Relaxed structures from a DFT study of Se on C's site in B4C (Cm)

They can include metastable forms and reference structures, such as a clean host or a free molecule. Learned potentials proposed many of the starting structures, and made any amorphous part.

A periodic cell (B96C23Se), relaxed in DD-RSH-CAM with forces of up to 0.18 eV/Å left:
120
Lattice="-4.8622 0 8.8409 -8.7521 -5.594 -0.0004 8.7521 -5.594 0.0004" pbc="T T T"
B -4.338 -8.405 0.016
B -0.002 -5.595 0.006
B -4.35 -2.782 0.008
B 0.925 -9.757 0.442
B 0.928 -1.469 0.44
B -3.48 -6.96 0.538
B 0.864 -7.032 0.537
B 5.262 -6.941 0.536
B -3.481 -4.226 0.527
B 0.869 -4.161 0.525
B 5.28 -4.24 0.544
B -0.5 -10.286 1.319
B -6.308 -6.524 1.262
B -6.308 -4.703 1.257
B -1.981 -1.902 1.338
B -0.521 -0.956 1.315
B -1.959 -9.297 1.368
B -4.91 -7.497 1.416
B -1.98 -7.49 1.362
B 3.814 -7.474 1.437
B -0.571 -6.496 1.444
B 2.368 -6.503 1.359
B -0.569 -4.684 1.437
B 2.378 -4.698 1.35
B -4.916 -3.698 1.411
B -1.986 -3.695 1.355
B 3.822 -3.712 1.441
B 1.052 -9.749 2.151
B 1.044 -1.488 2.165
B -3.425 -6.963 2.283
B 0.921 -7.041 2.293
B 5.331 -6.961 2.288
B -3.425 -4.214 2.275
B 0.936 -4.176 2.281
B 5.334 -4.215 2.291
B -8.523 -5.675 2.553
B -6.83 -5.614 2.683
B -2.551 -8.369 2.822
B 1.803 -5.603 2.794
B -2.554 -2.792 2.803
B -4.352 -8.389 2.91
B 0.011 -5.6 2.917
B -4.36 -2.797 2.902
C 0.981 -8.429 3.066
C -3.303 -5.584 3.105
C 5.421 -5.585 3.119
C 1.062 -2.788 3.089
B -0.379 -8.774 3.619
B -4.643 -5.588 3.593
B 4.066 -5.594 3.565
B -0.278 -2.754 3.614
C -6.001 -5.597 4.062
C 2.738 -5.593 4.09
Se -9.314 -5.104 4.144
C -1.627 -2.804 4.098
C -1.696 -8.286 4.168
C -5.093 -8.388 4.398
B 1.875 -8.407 4.397
B -2.449 -5.561 4.438
C -0.711 -5.578 4.411
C -5.114 -2.804 4.378
B 1.931 -2.794 4.419
B -2.514 -11.136 4.469
B -5.962 -6.951 4.944
B 2.785 -6.969 4.925
B -5.968 -4.231 4.935
B 2.795 -4.231 4.945
B -1.574 -6.959 4.957
B -1.567 -4.152 4.958
B -1.577 -1.517 5.047
B -1.977 -9.447 5.145
B -4.451 -3.697 5.749
B -4.454 -1.909 5.737
B -4.479 -9.282 5.789
B -4.445 -7.478 5.764
B -0.065 -6.478 5.777
B -0.064 -4.687 5.774
B -7.387 -7.497 5.884
B 1.355 -7.471 5.851
B -8.853 -6.625 5.875
B -3.016 -6.47 5.874
B -3.015 -4.662 5.868
B -7.378 -3.67 5.915
B 1.358 -3.701 5.858
B -3.002 -0.967 5.858
B -3.098 -10.297 5.968
B -8.783 -4.626 5.975
B -5.874 -6.958 6.699
B -1.492 -6.993 6.709
B 2.882 -6.966 6.67
B -5.863 -4.216 6.692
B -1.491 -4.163 6.709
B 2.862 -4.212 6.692
B -1.548 -9.744 6.767
B -1.548 -1.448 6.766
B -5.003 -8.378 7.211
B -9.356 -5.627 7.238
B -0.616 -5.58 7.229
B -4.99 -2.796 7.192
B -6.782 -8.392 7.344
B -11.172 -5.613 7.346
B -2.417 -5.581 7.346
B -6.769 -2.776 7.338
C -5.734 -5.585 7.522
C 3.027 -5.596 7.479
C -1.354 -8.355 7.563
C -1.332 -2.825 7.566
B -2.696 -8.337 8.024
B -7.076 -5.595 8.006
B 1.687 -5.596 7.976
B -2.68 -2.838 7.996
C -4.047 -8.371 8.477
C -8.412 -5.597 8.526
C 0.353 -5.587 8.507
C -4.033 -2.832 8.456
C -7.485 -8.391 8.838
C -11.854 -5.62 8.771
C -3.136 -5.591 8.831
C -7.493 -2.787 8.824
B -4.822 -0.016 8.76

A periodic cell (B96C23Se, charge -1, net moment 1 μB), relaxed in DD-RSH-CAM:
120
Lattice="-4.8622 0 8.8409 -8.7521 -5.594 -0.0004 8.7521 -5.594 0.0004" pbc="T T T"
B -4.34 -8.404 0.013
B -0.005 -5.592 0.008
B -4.353 -2.786 -0.001
B 0.927 -9.756 0.44
B -3.48 -6.958 0.531
B 0.873 -7.025 0.53
B 5.261 -6.945 0.532
B -3.482 -4.228 0.524
B 0.871 -4.155 0.529
B 5.282 -4.237 0.545
B 0.919 -1.463 0.454
B -0.501 -10.279 1.316
B -6.313 -6.519 1.272
B -6.309 -4.704 1.261
B -1.982 -1.902 1.339
B -0.526 -0.942 1.324
B -1.956 -9.294 1.367
B -4.911 -7.494 1.413
B -1.978 -7.489 1.356
B 3.812 -7.475 1.429
B -0.566 -6.494 1.441
B 2.373 -6.492 1.354
B -0.568 -4.682 1.438
B 2.379 -4.687 1.356
B -4.918 -3.698 1.406
B -1.987 -3.696 1.354
B 3.826 -3.708 1.441
B 1.054 -9.737 2.149
B 1.03 -1.471 2.185
B -3.424 -6.963 2.279
B 0.934 -7.029 2.284
B 5.325 -6.964 2.281
B -3.427 -4.214 2.271
B 0.932 -4.165 2.29
B 5.34 -4.219 2.293
B -8.539 -5.649 2.572
B -6.836 -5.605 2.689
B -2.545 -8.364 2.816
B 1.812 -5.594 2.796
B -2.556 -2.795 2.801
B -4.349 -8.391 2.906
B 0.015 -5.596 2.915
B -4.361 -2.796 2.898
C 0.992 -8.406 3.054
C -3.305 -5.584 3.104
C 5.423 -5.596 3.105
C 1.041 -2.779 3.105
B -0.362 -8.733 3.64
B -4.645 -5.593 3.589
B 4.096 -5.61 3.63
B -0.292 -2.694 3.668
C -5.999 -5.598 4.065
C 2.741 -5.598 4.097
Se -9.292 -5.004 4.14
C -1.649 -2.811 4.104
C -1.704 -8.271 4.172
C -5.093 -8.389 4.396
B 1.876 -8.41 4.397
B -2.452 -5.558 4.441
C -0.712 -5.578 4.41
C -5.113 -2.804 4.381
B 1.929 -2.794 4.423
B 6.227 -5.597 4.473
B -5.963 -6.955 4.946
B 2.781 -6.975 4.933
B -5.956 -4.231 4.936
B 2.79 -4.236 4.948
B -1.584 -6.953 4.959
B -1.57 -4.152 4.958
B -1.592 -1.482 5.023
B -2.048 -9.464 5.106
B -4.476 -9.29 5.779
B -4.445 -7.481 5.762
B -0.068 -6.483 5.776
B -0.065 -4.689 5.773
B -4.444 -3.695 5.758
B -4.456 -1.913 5.756
B -3.123 -10.341 5.931
B -7.391 -7.504 5.898
B 1.351 -7.486 5.853
B -8.837 -6.612 5.886
B -3.019 -6.468 5.877
B -3.013 -4.662 5.873
B -7.362 -3.7 5.923
B 1.361 -3.705 5.863
B -3.03 -0.973 5.887
B -8.712 -4.72 5.978
B -1.504 -9.754 6.712
B -5.87 -6.963 6.698
B -1.493 -6.997 6.708
B 2.874 -6.973 6.676
B -5.848 -4.218 6.695
B -1.491 -4.168 6.71
B 2.866 -4.217 6.693
B -1.531 -1.465 6.745
B -4.997 -8.383 7.209
B -0.617 -5.583 7.227
B -4.99 -2.799 7.201
B -6.778 -8.397 7.343
B -11.176 -5.634 7.342
B -9.394 -5.639 7.25
B -2.417 -5.582 7.347
B -6.767 -2.787 7.339
C -1.342 -8.371 7.54
C -5.735 -5.589 7.524
C 3.027 -5.601 7.483
C -1.334 -2.836 7.566
B -2.684 -8.365 7.997
B -7.096 -5.587 7.959
B 1.689 -5.593 7.981
B -2.685 -2.806 7.983
C -4.031 -8.369 8.471
C -8.42 -5.595 8.521
C 0.353 -5.587 8.506
C -4.033 -2.824 8.465
C -7.486 -8.386 8.834
C -11.852 -5.624 8.772
C -3.136 -5.583 8.831
C -7.493 -2.793 8.823
B -4.819 -0.013 8.763

A periodic cell (B96C23Se, charge -2), relaxed in DD-RSH-CAM with forces of up to 0.18 eV/Å left:
120
Lattice="-4.8622 0 8.8409 -8.7521 -5.594 -0.0004 8.7521 -5.594 0.0004" pbc="T T T"
B -4.354 -8.401 0.002
B 0.908 -9.731 0.455
B 0.863 -7.001 0.509
B 5.26 -6.961 0.51
B -3.48 -6.949 0.521
B -3.494 -4.255 0.504
B 0.853 -4.154 0.518
B 5.26 -4.234 0.525
B 0.89 -1.437 0.485
B -1.986 -9.279 1.343
B -1.987 -7.486 1.338
B -6.34 -6.503 1.293
B 2.373 -6.469 1.328
B -6.328 -4.691 1.261
B 2.37 -4.672 1.343
B -2.001 -3.706 1.346
B -1.994 -1.91 1.342
B -0.532 -10.243 1.353
B -4.925 -7.488 1.409
B 3.802 -7.474 1.396
B -0.577 -6.489 1.433
B -0.581 -4.677 1.431
B -4.93 -3.693 1.387
B 3.812 -3.699 1.43
B -0.555 -0.914 1.368
B 1.036 -9.704 2.169
B 0.99 -1.434 2.22
B -3.433 -6.967 2.264
B 0.951 -6.993 2.261
B 5.311 -6.968 2.253
B -3.445 -4.215 2.256
B 5.328 -4.22 2.265
B 0.919 -4.142 2.286
B -8.593 -5.585 2.647
B -6.86 -5.575 2.699
B -2.548 -8.367 2.784
B 1.837 -5.572 2.787
B -2.572 -2.804 2.789
B -4.355 -8.395 2.891
B 0.024 -5.583 2.902
B -4.369 -2.787 2.876
C 1.058 -8.347 3.046
C 5.419 -5.601 3.033
C -3.311 -5.587 3.092
C 0.997 -2.758 3.125
B -4.648 -5.594 3.581
B -0.229 -8.664 3.729
B 4.181 -5.606 3.743
B -0.327 -2.601 3.746
C -1.669 -8.324 4.093
C -5.999 -5.585 4.067
C 2.77 -5.593 4.094
C -1.689 -2.841 4.104
C -5.107 -8.392 4.38
B 1.928 -8.385 4.394
B -2.445 -5.586 4.422
C -0.709 -5.599 4.392
Se -9.059 -4.932 4.385
C -5.094 -2.793 4.377
B 1.916 -2.799 4.419
B 6.144 -5.643 4.453
B -5.968 -6.959 4.938
B -1.583 -7.005 4.926
B 2.793 -6.955 4.94
B -5.911 -4.215 4.945
B -1.569 -4.177 4.94
B 2.785 -4.24 4.943
B -1.94 -9.619 4.984
B -1.629 -1.475 4.988
B -4.452 -7.485 5.742
B -3.138 -10.355 5.849
B -4.475 -9.287 5.76
B -0.071 -6.504 5.761
B -0.063 -4.71 5.757
B -4.401 -3.683 5.756
B -4.452 -1.911 5.755
B -7.392 -7.54 5.9
B 1.367 -7.488 5.853
B -8.863 -6.691 5.885
B -3.018 -6.493 5.852
B -2.997 -4.683 5.855
B 1.367 -3.724 5.861
B -3.079 -0.957 5.863
B -7.28 -3.68 5.962
B -8.43 -4.889 6.252
B -10.166 -4.195 6.644
B -1.498 -7.023 6.684
B 2.887 -6.966 6.687
B -5.868 -6.943 6.687
B -5.761 -4.212 6.697
B -1.49 -4.19 6.693
B 2.873 -4.213 6.692
B -1.574 -1.483 6.727
B -4.992 -8.372 7.197
B -0.623 -5.604 7.21
B -4.952 -2.785 7.203
B -6.772 -8.392 7.341
B -9.493 -5.675 7.332
B -11.232 -5.631 7.313
B -2.424 -5.597 7.328
B -6.724 -2.78 7.35
C -1.332 -8.411 7.492
C -5.801 -5.57 7.498
C 3.026 -5.592 7.496
B -7.31 -5.485 7.539
C -1.347 -2.858 7.548
B -2.676 -8.393 7.957
B 1.679 -5.59 7.973
B -2.686 -2.786 7.995
C -4.018 -8.359 8.46
C -8.441 -5.623 8.534
C 0.344 -5.594 8.489
C -4.03 -2.795 8.492
B -4.849 -11.179 8.798
C -7.495 -8.382 8.821
C -11.886 -5.601 8.776
B -4.946 -5.588 8.828
C -3.162 -5.577 8.807
B -9.219 -2.8 8.815
C -7.483 -2.809 8.817

A periodic cell (B96C23Se, charge -4), relaxed in DD-RSH-CAM:
120
Lattice="-4.8622 0 8.8409 -8.7521 -5.594 -0.0004 8.7521 -5.594 0.0004" pbc="T T T"
B 4.402 -2.818 0.01
B 0.904 -9.735 0.456
B -3.477 -6.955 0.52
B 0.867 -7.002 0.51
B 5.158 -6.961 0.523
B -3.497 -4.264 0.508
B 5.258 -4.265 0.531
B 0.861 -4.155 0.529
B 0.771 -1.425 0.57
B -0.917 -0.741 1.063
B -0.537 -10.204 1.31
B -1.979 -9.248 1.323
B -1.99 -7.474 1.339
B -6.308 -6.503 1.341
B 2.365 -6.486 1.339
B -6.303 -4.721 1.289
B 2.379 -4.687 1.35
B -2.066 -1.935 1.297
B -4.912 -7.494 1.418
B 3.767 -7.514 1.415
B -0.572 -6.491 1.434
B -0.576 -4.683 1.438
B -4.938 -3.724 1.414
B -2.006 -3.714 1.352
B 3.825 -3.708 1.439
B 1.032 -9.738 2.168
B -7.638 -7.039 2.265
B -3.424 -6.969 2.265
B 0.949 -7.012 2.268
B 5.28 -6.986 2.252
B -3.44 -4.231 2.263
B 0.941 -4.165 2.292
B 5.342 -4.221 2.266
B -8.683 -5.718 2.529
B -6.846 -5.593 2.711
B -2.534 -8.367 2.786
B 1.841 -5.591 2.795
B -2.569 -2.815 2.786
B -4.342 -8.4 2.897
B 0.029 -5.597 2.907
B -4.361 -2.805 2.9
C 5.417 -5.61 3.029
C 1.069 -8.366 3.052
C -3.311 -5.599 3.096
C 1.062 -2.797 3.125
B -4.697 -5.573 3.462
B -0.284 -2.622 3.64
B -0.216 -8.707 3.711
B 4.191 -5.616 3.756
C -1.646 -8.335 4.096
C -5.992 -5.584 4.094
C 2.779 -5.6 4.101
C -1.641 -2.825 4.084
Se -9.052 -4.994 4.319
C -5.083 -8.381 4.392
B 1.934 -8.391 4.404
B -2.445 -5.584 4.422
C -0.698 -5.597 4.398
C -5.084 -2.802 4.401
B 1.94 -2.81 4.432
B 6.13 -5.657 4.461
B -5.954 -6.952 4.943
B -1.564 -7.005 4.927
B -1.544 -4.171 4.939
B -1.909 -9.647 4.973
B 2.8 -6.96 4.959
B -5.899 -4.22 4.958
B 2.806 -4.238 4.95
B -1.637 -1.478 5.001
B -4.468 -9.285 5.773
B -4.44 -7.483 5.753
B -0.048 -6.501 5.769
B -0.039 -4.708 5.769
B -4.392 -3.682 5.78
B -4.457 -1.911 5.785
B -3.123 -10.353 5.855
B -7.387 -7.54 5.89
B 1.376 -7.487 5.859
B -8.864 -6.685 5.877
B -2.999 -6.49 5.855
B -2.979 -4.682 5.86
B 1.383 -3.724 5.862
B -3.078 -0.964 5.878
B -7.278 -3.679 5.957
B -8.437 -4.879 6.228
B -10.16 -4.202 6.638
B -1.472 -7.018 6.689
B -5.867 -6.947 6.69
B 2.878 -6.94 6.713
B -5.762 -4.206 6.709
B -1.469 -4.195 6.705
B 2.868 -4.226 6.689
B -1.57 -1.486 6.731
B -4.995 -8.376 7.199
B -0.542 -5.603 7.232
B -4.958 -2.781 7.226
B -6.774 -8.404 7.333
B -9.479 -5.68 7.318
B -11.221 -5.633 7.326
B -2.389 -5.6 7.333
B -6.742 -2.771 7.354
C -1.346 -8.419 7.488
C -5.804 -5.57 7.503
C 3.017 -5.559 7.469
B -7.315 -5.483 7.535
C -1.368 -2.86 7.564
B -2.688 -8.409 7.953
B -2.701 -2.737 8.039
C -4.021 -8.351 8.465
B 1.929 -5.733 8.518
C -8.442 -5.63 8.531
C 0.398 -5.621 8.524
C -4.046 -2.78 8.532
B -4.78 -11.152 8.703
C -7.495 -8.379 8.818
C -11.849 -5.592 8.794
B -4.941 -5.587 8.83
C -3.147 -5.578 8.812
B -9.259 -2.818 8.831
C -7.533 -2.83 8.814

A periodic cell (B96C23Se, charge -3, net moment 1 μB), relaxed in DD-RSH-CAM:
120
Lattice="-4.8622 0 8.8409 -8.7521 -5.594 -0.0004 8.7521 -5.594 0.0004" pbc="T T T"
B -4.353 -8.404 0.008
B 0.911 -9.732 0.44
B -3.483 -6.957 0.541
B 0.866 -6.995 0.507
B 5.26 -6.962 0.51
B -3.494 -4.261 0.512
B 5.266 -4.234 0.529
B 0.851 -4.15 0.525
B 0.893 -1.442 0.482
B -0.525 -10.246 1.32
B -1.979 -9.28 1.346
B -6.333 -6.502 1.28
B 2.372 -6.463 1.331
B -6.317 -4.7 1.253
B -1.997 -3.701 1.345
B -1.99 -1.904 1.334
B -0.555 -0.904 1.344
B -4.928 -7.497 1.411
B -1.988 -7.489 1.352
B 3.803 -7.474 1.398
B -0.575 -6.489 1.434
B -0.582 -4.678 1.436
B 2.365 -4.666 1.354
B -4.927 -3.695 1.39
B 3.814 -3.706 1.432
B 1.053 -9.7 2.139
B 0.989 -1.425 2.219
B -3.438 -6.974 2.274
B 0.953 -6.997 2.259
B 5.314 -6.967 2.251
B -3.439 -4.213 2.259
B 5.332 -4.223 2.27
B 0.908 -4.135 2.3
B -8.606 -5.572 2.614
B -6.867 -5.571 2.689
B -2.55 -8.37 2.799
B 1.835 -5.57 2.791
B -2.566 -2.801 2.788
B -4.359 -8.4 2.894
B 0.022 -5.586 2.905
B -4.367 -2.785 2.876
C 1.05 -8.356 3.026
C 5.421 -5.605 3.034
C -3.316 -5.588 3.099
C 0.981 -2.746 3.134
B -4.656 -5.591 3.582
B -0.271 -8.693 3.667
B 4.197 -5.606 3.766
B -0.331 -2.524 3.796
C -1.682 -8.31 4.114
C -6.007 -5.585 4.062
C 2.776 -5.587 4.095
C -1.695 -2.845 4.105
Se -9.03 -4.908 4.319
C -5.106 -8.388 4.386
B 1.911 -8.381 4.378
B -2.449 -5.58 4.429
C -0.711 -5.593 4.398
C -5.097 -2.787 4.373
B 1.916 -2.792 4.418
B 6.157 -5.637 4.453
B -5.972 -6.953 4.942
B -1.59 -6.999 4.933
B 2.792 -6.956 4.933
B -5.923 -4.211 4.942
B -1.571 -4.172 4.943
B 2.786 -4.235 4.944
B -1.908 -9.629 4.99
B -1.62 -1.471 4.98
B -4.456 -7.478 5.75
B -3.13 -10.351 5.846
B -4.472 -9.282 5.763
B 1.361 -7.488 5.845
B -0.074 -6.5 5.761
B -0.067 -4.705 5.762
B -4.407 -3.68 5.752
B -4.452 -1.908 5.753
B -7.393 -7.538 5.905
B -8.848 -6.668 5.877
B -3.02 -6.486 5.858
B -3 -4.677 5.86
B -7.29 -3.678 5.95
B 1.368 -3.722 5.861
B -3.072 -0.955 5.859
B -8.378 -4.904 6.297
B -10.145 -4.199 6.648
B -1.498 -7.021 6.687
B 2.883 -6.966 6.678
B -5.875 -6.937 6.696
B -5.768 -4.211 6.696
B -1.493 -4.188 6.698
B 2.874 -4.21 6.688
B -1.552 -1.483 6.72
B -4.996 -8.367 7.199
B -0.623 -5.602 7.212
B -4.956 -2.785 7.198
B -6.776 -8.392 7.343
B -9.48 -5.674 7.342
B -11.22 -5.636 7.304
B -2.427 -5.594 7.332
B -6.726 -2.78 7.343
C -1.327 -8.41 7.496
C -5.809 -5.564 7.51
C 3.029 -5.591 7.484
B -7.328 -5.467 7.574
C -1.346 -2.859 7.555
B -2.673 -8.4 7.95
B 1.688 -5.592 7.974
B -2.685 -2.778 7.994
C -4.014 -8.351 8.454
C 0.349 -5.594 8.489
C -4.031 -2.798 8.487
C -8.457 -5.64 8.571
B -4.827 -11.18 8.772
C -7.498 -8.379 8.827
C -11.876 -5.621 8.761
B -4.945 -5.583 8.83
C -3.162 -5.568 8.812
B -9.216 -2.804 8.818
C -7.483 -2.813 8.814

A periodic cell (B96C23Se), relaxed in HSE06 with forces of up to 0.23 eV/Å left:
120
Lattice="-4.8622 0 8.8409 -8.7521 -5.594 -0.0004 8.7521 -5.594 0.0004" pbc="T T T"
B -4.35 -8.409 0.01
B -0.002 -5.594 0.009
B -4.338 -2.785 0.016
B 0.927 -9.72 0.44
B 0.928 -1.43 0.44
B -3.482 -6.963 0.529
B 0.873 -7.024 0.524
B 5.278 -6.949 0.545
B -3.477 -4.224 0.536
B 0.862 -4.156 0.54
B 5.265 -4.245 0.535
B -0.519 -10.23 1.311
B -1.981 -9.288 1.341
B -6.308 -6.487 1.258
B -6.308 -4.666 1.262
B -0.498 -0.898 1.321
B -4.914 -7.488 1.408
B -1.986 -7.495 1.354
B 3.822 -7.473 1.438
B -0.567 -6.501 1.439
B 2.378 -6.49 1.354
B -0.57 -4.69 1.443
B 2.367 -4.685 1.359
B -4.91 -3.686 1.418
B -1.979 -3.699 1.365
B 3.817 -3.709 1.441
B -1.959 -1.894 1.365
B 1.053 -1.436 2.147
B 1.043 -9.7 2.165
B -3.428 -6.974 2.276
B 0.937 -7.009 2.279
B 5.332 -6.972 2.292
B -3.422 -4.222 2.28
B 5.332 -4.225 2.286
B 0.918 -4.146 2.296
B -8.524 -5.513 2.551
B -6.831 -5.573 2.681
B -2.554 -8.393 2.803
B 1.803 -5.582 2.794
B -2.549 -2.813 2.82
B -4.358 -8.391 2.901
B 0.012 -5.589 2.916
B -4.353 -2.799 2.906
C 1.06 -8.398 3.088
C -3.306 -5.602 3.105
C 5.421 -5.6 3.118
C 0.98 -2.754 3.07
B -0.28 -8.429 3.611
B -4.646 -5.599 3.593
B 4.067 -5.596 3.565
B -0.38 -2.415 3.625
C -1.628 -8.383 4.1
Se -9.315 -6.087 4.139
C -6.002 -5.592 4.063
C 2.739 -5.594 4.091
C -1.7 -2.902 4.174
C -5.113 -8.382 4.381
B 1.93 -8.397 4.42
B -2.45 -5.628 4.44
C -0.712 -5.607 4.413
C -5.094 -2.799 4.399
B 1.876 -2.785 4.399
B -2.511 -0.056 4.468
B -5.971 -6.96 4.938
B 2.792 -6.96 4.946
B -5.96 -4.237 4.942
B 2.79 -4.219 4.925
B -1.577 -9.672 5.05
B -1.564 -7.034 4.957
B -1.58 -4.231 4.959
B -1.973 -1.734 5.143
B -4.454 -9.281 5.741
B -4.451 -7.495 5.749
B -0.065 -6.504 5.776
B -0.065 -4.713 5.776
B -4.447 -3.714 5.766
B -4.481 -1.909 5.787
B -2.999 -10.219 5.856
B -7.376 -7.519 5.915
B 1.357 -7.487 5.857
B -3.014 -6.524 5.872
B -3.017 -4.719 5.873
B -8.856 -4.571 5.868
B -7.388 -3.691 5.885
B 1.358 -3.715 5.854
B -8.789 -6.575 5.977
B -3.098 -0.891 5.97
B -5.864 -6.974 6.694
B -1.491 -7.024 6.708
B 2.859 -6.977 6.693
B -5.875 -4.228 6.695
B -1.495 -4.197 6.711
B 2.884 -4.22 6.668
B -1.547 -9.744 6.765
B -1.55 -1.444 6.767
B -4.989 -8.39 7.192
B -9.356 -5.562 7.234
B -0.616 -5.607 7.228
B -5.004 -2.809 7.208
B -6.767 -8.414 7.337
B -11.172 -5.577 7.343
B -2.417 -5.61 7.346
B -6.782 -2.798 7.341
C -5.732 -5.601 7.522
C 3.026 -5.592 7.478
C -1.327 -8.368 7.565
C -1.356 -2.834 7.563
B -2.677 -8.356 7.99
B -7.073 -5.595 8.005
B 1.686 -5.59 7.974
B -2.697 -2.849 8.02
C -4.027 -8.354 8.456
C -8.408 -5.59 8.525
C 0.354 -5.599 8.508
C -4.048 -2.815 8.477
B -4.823 -11.175 8.76
C -7.493 -8.398 8.827
C -11.854 -5.565 8.773
C -3.137 -5.593 8.834
C -7.485 -2.793 8.84

A periodic cell (B96C23Se), relaxed in DD-RSH-CAM with forces of up to 0.25 eV/Å left:
120
Lattice="-4.8622 0 8.8409 -8.7521 -5.594 -0.0004 8.7521 -5.594 0.0004" pbc="T T T"
B -4.35 -8.409 0.009
B -0.002 -5.594 0.007
B -4.337 -2.786 0.014
B 0.927 -9.719 0.439
B 0.927 -1.431 0.441
B -3.483 -6.961 0.528
B 0.873 -7.025 0.524
B 5.278 -6.948 0.544
B -3.477 -4.226 0.535
B 0.861 -4.154 0.539
B 5.265 -4.246 0.535
B -0.52 -10.228 1.311
B -1.981 -9.289 1.341
B -6.309 -6.487 1.258
B -6.308 -4.666 1.26
B -0.499 -0.898 1.322
B -4.915 -7.487 1.408
B -1.986 -7.495 1.354
B 3.82 -7.472 1.438
B -0.568 -6.501 1.439
B 2.378 -6.49 1.354
B -0.571 -4.689 1.442
B 2.367 -4.684 1.358
B -4.911 -3.687 1.418
B -1.979 -3.699 1.365
B 3.816 -3.709 1.441
B -1.959 -1.894 1.365
B 1.053 -1.437 2.149
B 1.043 -9.698 2.165
B -3.427 -6.973 2.277
B 0.937 -7.011 2.28
B 5.332 -6.971 2.293
B -3.422 -4.224 2.28
B 5.332 -4.226 2.287
B 0.918 -4.144 2.297
B -8.524 -5.511 2.552
B -6.832 -5.572 2.683
B -2.554 -8.393 2.804
B 1.803 -5.582 2.796
B -2.549 -2.813 2.821
B -4.359 -8.391 2.903
B 0.011 -5.588 2.918
B -4.354 -2.799 2.908
C 1.062 -8.398 3.088
C -3.305 -5.602 3.105
C 5.422 -5.6 3.118
C 0.981 -2.754 3.071
B -0.279 -8.429 3.61
B -4.645 -5.6 3.594
B 4.066 -5.596 3.564
B -0.379 -2.413 3.626
C -1.627 -8.383 4.1
Se -9.316 -6.085 4.141
C -6.003 -5.592 4.062
C 2.739 -5.594 4.091
C -1.699 -2.902 4.174
C -5.113 -8.382 4.38
B 1.93 -8.398 4.419
B -2.45 -5.628 4.438
C -0.712 -5.607 4.411
C -5.094 -2.799 4.397
B 1.877 -2.786 4.398
B -2.513 -0.056 4.467
B -5.972 -6.959 4.937
B 2.791 -6.959 4.946
B -5.96 -4.239 4.942
B 2.79 -4.221 4.924
B -1.578 -9.671 5.048
B -1.565 -7.035 4.957
B -1.58 -4.229 4.958
B -1.973 -1.736 5.142
B -4.453 -9.282 5.741
B -4.451 -7.495 5.748
B -0.064 -6.505 5.775
B -0.065 -4.713 5.776
B -4.446 -3.715 5.765
B -4.481 -1.909 5.787
B -3 -10.219 5.856
B -7.376 -7.519 5.915
B 1.356 -7.487 5.857
B -3.015 -6.525 5.872
B -3.018 -4.718 5.873
B -8.855 -4.573 5.865
B -7.388 -3.692 5.885
B 1.357 -3.716 5.854
B -8.788 -6.576 5.979
B -3.099 -0.892 5.97
B -5.863 -6.972 6.695
B -1.49 -7.026 6.709
B 2.86 -6.976 6.693
B -5.874 -4.229 6.696
B -1.494 -4.196 6.711
B 2.885 -4.222 6.669
B -1.546 -9.743 6.764
B -1.551 -1.445 6.768
B -4.988 -8.39 7.194
B -9.356 -5.563 7.236
B -0.616 -5.607 7.229
B -5.004 -2.809 7.21
B -6.767 -8.414 7.339
B -11.173 -5.578 7.345
B -2.418 -5.61 7.348
B -6.783 -2.798 7.343
C -5.732 -5.602 7.522
C 3.028 -5.592 7.478
C -1.325 -8.368 7.564
C -1.355 -2.834 7.563
B -2.676 -8.355 7.99
B -7.073 -5.595 8.004
B 1.687 -5.59 7.975
B -2.697 -2.85 8.021
C -4.026 -8.354 8.455
C -8.409 -5.59 8.525
C 0.354 -5.599 8.508
C -4.048 -2.814 8.476
B -4.823 -11.175 8.759
C -7.493 -8.398 8.825
C -11.854 -5.564 8.771
C -3.137 -5.593 8.832
C -7.485 -2.793 8.839
